Computed values

Crystal; Space group; Functional; Result
Tl2PbMnBr6; R-3; r2SCAN+U+rVV10; "minimum manganese–bromine bond distance d_min 2.67 angstrom; minimum lead–bromine bond distance d_min 2.99 angstrom; minimum thallium–bromine bond distance d_min 3.30 angstrom"
SnCuIrSc; F-43m, #216; r²SCAN; "minimum iridium–tin bond distance d_min 2.78 angstrom; minimum scandium–copper bond distance d_min 2.78 angstrom; minimum scandium–iridium bond distance d_min 2.78 angstrom"
Mg2Ca4Sr5; Pbam, #55; r²SCAN; "minimum calcium–magnesium bond distance d_min 3.59 angstrom; minimum strontium–magnesium bond distance d_min 3.61 angstrom; minimum strontium–calcium bond distance d_min 4.05 angstrom"
FeCaNa2Cl6; P1, #1; r2SCAN+U; "minimum iron–chlorine bond distance d_min 2.46 angstrom; minimum calcium–chlorine bond distance d_min 2.69 angstrom; minimum sodium–chlorine bond distance d_min 2.71 angstrom"
C16H16N4O3; P-1, #2; r2SCAN+rVV10; "minimum hydrogen–oxygen bond distance d_min 1.01 angstrom; minimum carbon–hydrogen bond distance d_min 1.08 angstrom; minimum carbon–nitrogen bond distance d_min 1.16 angstrom; minimum carbon–oxygen bond distance d_min 1.25 angstrom; shortest N–N distance 1.28 angstrom; shortest C–C distance 1.37 angstrom"
LaPt4In; Cmmm; r²SCAN; "minimum platinum–indium bond distance d_min 2.72 angstrom; shortest Pt–Pt distance 2.74 angstrom; minimum lanthanum–platinum bond distance d_min 3.04 angstrom"
PaTl2K3Se6; C2/m, #12; r2SCAN+rVV10; "minimum protactinium–selenium bond distance d_min 2.79 angstrom; minimum thallium–selenium bond distance d_min 3.03 angstrom; minimum potassium–selenium bond distance d_min 3.23 angstrom"
BaRhPtSn2; P4/nmm; r²SCAN; "minimum rhodium–tin bond distance d_min 2.66 angstrom; minimum platinum–tin bond distance d_min 2.73 angstrom; minimum barium–rhodium bond distance d_min 3.55 angstrom"